DFT results

At the rev-vdW-DF2 level, dissociation of adsorbed SiCl<sub>4</sub> into SiCl<sub>3</sub>* and Cl* on the Ru/Si-terminated (110) surface of CsCl-type RuSi at a Cl precoverage of 6.2 nm⁻² (supercell area of 0.97 nm²) (remark: the search may have missed a lower arrangement of the layer; DFT didn't follow the whole path) shows a Cl-Si bond length in the transition state (breaking bond) of 2.31 Å, an imaginary frequency of the transition state (magnitude, rigid slab) of 55 cm-1, a net adsorbate charge at the transition state from Bader analysis of -0.26 e and a ZPE(TS) − ZPE(reactant state) of -0.02 eV.